DFT results

formula; case; theory; remark; Rice-Wang strengthening energy per solute atom (positive = strengthening, negative = embrittling), solute remaining on the Ta surface [eV]
chlorine at the coincidence boundary joining the (110) planes of molybdenum and body-centred cubic tantalum; interfacial solute density of one atom per 0.63 nm², 9:8 surface cells in coincidence at 19.5°, tantalum layer strained by 1.1% and 1.1%; RPBE; "the same calculation in r2SCAN missed its lab check; an idealized interface, with no sites tried inside the Ta; an atom of the conductor has entered the other material"; -5.71